Crystal, Space group, Case, Method, Remark, Result
hexagonal TaCr₂AlC₂, No. 194, -, hybrid DFT (HSE06), -, elastic constant C13 58.11 GPa; elastic constant C33 296.5 GPa; elastic constant C44 113.7 GPa; largest spin moment on one atom 2.345 μB; Poisson's ratio (Hill average) 0.193; longitudinal speed of sound in a polycrystal 6.521 km/s
orthorhombic PdAgCuS₄, No. 74, pressurized to 6 GPa, hybrid DFT (HSE06), "doubtful: the average over energy may be far from the value at the Fermi level itself, and can even change the other way", density of states within about 0.4 eV of the Fermi level 0.189 states/eV per atom
trigonal ordered Na₀.₅Li₀.₅ScS₂, No. 156, ε_biax = -3% in the (0001) plane, MS2, -, hole mass (harmonic mean over directions) 0.524 m_e
trigonal LaTiSbO₆, No. 149, -, DFT (PBEsol), -, volume 13.5 Å³/atom